First-principles data

Crystal & Symmetry & System & Theory & Remark & Result & experiment \\
\hline
Cd1 Mg1 S1 Se1 & No. 160 & - & GGA-PBEsol & - & density 4.058 g/cm³; mean distance to the nearest neighbour 2.520 Å; lattice constant a 4.154 Å; lattice constant c 20.36 Å; mean distance from the Mg site to its 4 nearest neighbours 2.511 Å & - \\
TiNbCAs & R3m & - & GGA-PBEsol & - & volume 14 Å³/atom & - \\
1T-tin(IV) selenide & - & +1.5% strain applied along the [1-100] axis & HSE06@PBE & - & computed smallest direct gap 1.292 eV & unstrained SnSe2 (CdI2 type, P-3m1): smallest direct gap 1.97 eV (single crystal, 77 K, allowed direct transitions, optical absorption edge) \\
ruthenium cobalt nickel silicide (RuCo2NiSi8) & No. 12 & biaxially strained by +1% in the (010) plane & GGA-PBEsol & doubtful: the average over energy may be far from the value at the Fermi level itself, and can even change the other way & density of states within about 0.4 eV of the Fermi level 0.374 states/eV per atom & - \\